First-principles data

AlN (aluminium nitride), lithium–hydrogen defect pair (Li(Al)–H(i)), charge 0, spin 1/2, about Cs symmetry, nucleus: Li with 1 H at 1.83 Å, 4 N at 1.88 to 2.26 Å and 3 Al at 2.50 to 2.62 Å, part of the defect, 2.1 Å from the atom with the most spin; HSE; principal ⁷Li hyperfine value (smallest in size): -2.53 MHz; principal ⁷Li hyperfine value (middle in size): -2.99 MHz; principal ⁷Li hyperfine value (largest in size): 9.68 MHz
monoclinic hafnium(IV) oxide, yttrium–lithium defect pair (Y(Hf)–Li(i)), charge +1, spin 1/2, about C1 symmetry, nucleus: Li with 5 O at 1.80 to 2.19 Å and 3 Hf at 2.43 to 2.81 Å, part of the defect, 5.15 Å from the atom with the most spin; HSE (remark: a lower, rearranged state exists); principal ⁷Li hyperfine value (smallest in size): -0.21 MHz; principal ⁷Li hyperfine value (middle in size): -0.25 MHz; principal ⁷Li hyperfine value (largest in size): 0.39 MHz